Compound & Theory & Remark & Migration barrier of the Au vacancy (along [001]) [eV] & Migration barrier of the Au self-interstitial (along [001]) [eV] & Migration barrier of the Au self-interstitial (along [1-30]) [eV] \\
\hline
Au self-diffusion along the Σ5 (310)[001] symmetric tilt grain boundary in fcc Au & PBEsol & the same calculation in r2SCAN missed its lab check & 0.35 & 0.29 & 0.29 \\